Computed values

glassy SiO2 of low density, one Xe atom, at rest in the deepest energy well of a single cell, centered 3.59 Å from the closest atom of the undisturbed matrix, with a closest contact of 3.61 Å between Xe and O / r2SCAN+rVV10 (remark: the glass is a bond-switching model) / harmonic wavenumber ν̃ of the highest-frequency guest mode in a rigid glass matrix 50 1/cm / 2nd highest harmonic normal-mode frequency of the gas species with the glass network fixed 30 1/cm / 3rd highest harmonic frequency of the guest (host atoms fixed) 20 1/cm